Compound, Space group, System, Theory, Result
ScTa6Ge, Cmcm, -, DFT-r2SCAN, mean atomic volume 18.4 Å^3/atom
MgMnVO3, P3m1, -, DFT-r2SCAN, calculated electronic band gap 1.28 eV
strontium magnesium hydride SrMgH4, "Cmc2_1, orthorhombic", -, DFT-r2SCAN, energy cost of H2 loss 0.94 eV per molecule; first-step weight loss due to H2 release 1.74 %
AuGeNbO5, P21/c, -, DFT-r2SCAN, formation energy from the elements -1.83 eV per atom
Sr-W-Ni compound SrW2Ni, "P-3, trigonal", -, "the learned potential PET-OMat, at its own relaxed structure and not DFT's", volume after relaxation with a machine learning potential 25.42 Å^3/atom; MLIP formation energy (MLIP-relaxed structures) 0.056 eV per atom; energy relative to competing phases from a machine-learning potential at its own optimized geometries 103 meV per atom
Na-Ga-Sn compound NaGaSn, "F-43m, cubic", -, r2SCAN+rVV10, formation energy from the elements -0.21 eV per atom
NiZnAs, F-43m, -, "a learned potential, on a structure that the potential relaxed and DFT didn't", "volume after relaxation with a machine-learning interatomic potential instead of DFT 14.71 Å^3/atom; MLIP formation energy (MLIP-relaxed structure, no DFT relaxation) -0.283 eV per atom; MLIP energy above competing phases (MLIP-relaxed structure, no DFT relaxation) 11 meV per atom"
Mg2Cr3VTe8, R-3m, -, r2SCAN+rVV10, net spin moment 0.79 μB/atom
BaZr(BO3)2, R-3c, -, DFT-HSE06, calculated lowest direct bandgap 6.04 eV
K2AlSiB6, R3m, -, DFT-HSE06, calculated lowest direct bandgap 1.00 eV
Cs4K4CrO5(N3)3F, "P1, triclinic", -, DFT-HSE06, calculated electronic band gap 1.55 eV
manganese vanadium oxide Mn2VO5, "C2/c, monoclinic", -, r2SCAN+U, calculated electronic band gap 0.85 eV
SnPO3Cl3, "C2/m, monoclinic", -, DFT-HSE06, calculated electronic band gap 4.78 eV
MnFe6In4AlO18, Pnnm, -, "r2SCAN+U+rVV10, by a search for non-collinear orders", net magnetic moment (non-collinear calculation) 3.00 μB per formula unit
Sb2TeSe2, "R3m, rhombohedral", -, r2SCAN+rVV10, layer exfoliation energy 20.9 meV/Å^2; ionisation energy of a free-standing layer 5.37 eV; 2D magnetization M_2D of a freestanding layer 0 μB per nm²; calculated difference between the minimum direct gap and the fundamental band gap of the freestanding monolayer 0.16 eV; calculated band gap shift of the free-standing single layer relative to the bulk 0.38 eV
lithium manganese rhodium oxide Li7Mn9Rh7O32, "R3m, rhombohedral", -, r2SCAN+U, elastic shear modulus 64 GPa; E-modulus 164 GPa
AgPO2F2, "Pnma, orthorhombic", without spin polarization, r2SCAN+rVV10, mean atomic volume 13.2 Å^3/atom
barium manganese oxide BaMn4O12, "Im-3m, cubic", transition: Curie, r2SCAN disordered spins, mean-field Curie temperature from disordered local moments 483 K
cobalt gold oxide Co3AuO6, "C2/m, monoclinic", -, r2SCAN+U, calculated density 7.97 g cm⁻³; formation energy ΔE_cp relative to the most competing phases 47 meV per atom
vanadium iron silicide VFeSi, "Pnma, orthorhombic", -, DFT-r2SCAN, net spin moment 0.00 μB/atom
palladium titanium sulfide PdTi2S4, "C2/m, monoclinic", -, r2SCAN+rVV10, calculated density 4.56 g cm⁻³; atomisation energy per atom 5.13 eV per atom; electronic density of states at the Fermi level N(E_F) 0.219 per eV per atom
copper scandium tantalum nitride CuSc2TaN4, "P-3m1, trigonal", -, DFT-r2SCAN, calculated density 6.56 g cm⁻³; formation energy ΔE_cp relative to the most competing phases 292 meV per atom; atomisation energy per atom 6.11 eV per atom; electronic density of states at the Fermi level N(E_F) 0.33 per eV per atom
Hf-Ni-Ga compound Hf2Ni6Ga5, "Pm-3, cubic", -, DFT-r2SCAN, mean atomic volume 13.3 Å^3/atom
chromium gallium germanide CrGa4Ge, "C2/m, monoclinic", -, DFT-r2SCAN, formation energy from the elements -0.04 eV per atom
thallium barium fluoride TlBaF5, "Pmn2_1, orthorhombic", -, r2SCAN+rVV10, formation energy from the elements -3.02 eV per atom
lanthanum platinum niobium oxide LaPtNbO6, "P-1, triclinic", -, DFT-r2SCAN, calculated density 7.58 g cm⁻³; formation energy ΔE_cp relative to the most competing phases 43 meV per atom; atomisation energy per atom 6.12 eV per atom
(111)-oriented V12Cu3Ga4AlN4 surface, "P1, triclinic", -, DFT-r2SCAN, surface energy 2.55 J m⁻²
rhodium selenide Rh2Se3, "Pbcn, orthorhombic", -, r2SCAN+rVV10, mean atomic volume 18.1 Å^3/atom
lead palladium titanium oxide PbPd2TiO5, "P2_1/c, monoclinic", -, DFT-r2SCAN, net spin moment 0.00 μB/atom
aluminum oxide Al2O3, "Pna2_1, orthorhombic", -, derived from diffusion Monte Carlo on cohesion (with LDA's fixed nodes) and from the RPA on formation and cohesion (on r2SCAN's orbitals), RPA underestimate of E_coh 0.31 eV per atom
cobalt oxide Co6O7, "C2/m, monoclinic", -, r2SCAN+U+rVV10, net spin moment 0.00 μB/atom
GeAs2Se5, "P-42_1m, tetragonal", without spin polarization, r2SCAN+rVV10, calculated density 4.48 g cm⁻³; atomisation energy per atom 3.09 eV per atom